HSE06 on r2SCAN geometries gives a Zn atom (bonded to 4 O at 1.91 to 2.02 Å) in amorphous In-Ga-Zn oxide (In:Ga:Zn = 1:1:2) (defect-free, quenched sample 1) (remark: such values missed their lab check; a learned potential made the glass; the sign means little, as η is near 1) a ⁶⁷Zn NMR quadrupolar coupling parameter C_Q of -23.6 MHz.
HSE06 on r2SCAN geometries gives a Zn atom (neighbours O at 2.03, 2.04, 2.08 and 2.20 Å; H at 1.74 Å; nearest metal Zn at 2.87 Å; 1.74 Å from the defect) at an O vacancy holding one H (charge +1; as H on metal; the missing O was bonded to 2 In and 2 Zn; nearest metals In at 2.1 Å, Zn at 2.2 Å, Zn at 2.6 Å, In at 2.6 Å and Zn at 3.3 Å) in amorphous In-Zn oxide (In:Zn = 2:1) (remark: such values missed their lab check; a learned potential made the glass) a ⁶⁷Zn NMR quadrupolar coupling parameter C_Q of -16.1 MHz and a quadrupolar asymmetry parameter ηQ of 0.48.